Simulation summary

low-density amorphous structure of InGaZnO$_{4}$ at 5.53 grams per cubic centimetre, O atom (bonded to 1 In and 3 Zn at 1.92 to 2.06 Å), pristine structure from quench run 6
functional: HSE06 on r2SCAN geometries
remark: such values missed their lab check; a learned potential made the glass; the sign means little, as η is near 1
NQCC C_Q for ¹⁷O: -2.18 MHz

pristine Pt(111), one impact of a neutral 6.8 eV Xe atom, incident angle 45° (0° = normal), undeflected path 1.31 Å from one Pt and 1.61 Å from a second, both in the top layer, sample at 0 K, depths referenced to the topmost host atom, negative outward
functional: r2SCAN molecular dynamics
remark: one trajectory, not a mean
projectile KE after 129.2 fs: 3.44 eV
projectile KE after 135 fs: 3.26 eV
projectile KE after 191.3 fs: 4.15 eV
projectile KE after 243.1 fs: 4.34 eV
projectile KE after 294.7 fs: 4.29 eV
projectile KE after 346.7 fs: 4.24 eV

elementary step CHCHCHCHCH* → CHCHCH* + C$_{2}$H$_{2}$* on Si-terminated RhSi(011) in the MnP structure (b < a < c setting)
functional: rev-vdW-DF2
remark: not checked against measurements
reaction energy E$_{rxn}$, non-interacting separate adsorbates: -0.05 eV

wurtzite ZnO [P63mc], vacancy of Zn next to interstitial H, charge 0, spin 1/2, about C1 symmetry, nucleus: Zn with 4 O at 1.93 to 2.01 Å, 2.01 Å from the atom with the most spin
functional: PBEsol on HSE06 geometries
remark: the isotropic part lacks core polarization
isotropic part of the zinc-67 hyperfine coupling: -12.1 MHz
axial hyperfine parameter b(⁶⁷Zn) (where A∥ = a + 2b): 2.38 MHz